With PBEsol, we obtain for NbW₄ in I4/mmm (remark: without LO-TO splitting) a top optical phonon of 255 cm⁻¹. Calculations on an Al-on-Sn substitution (Al_Sn) in CdSnO₃ in R32 (1 in every 6 substituted) with PBE yield a lattice constant a of 5.578 Å, a lattice constant c of 14.44 Å, a mean distance from the doped site to its 6 nearest neighbours of 1.980 Å and a change in volume per atom of -2.693 %.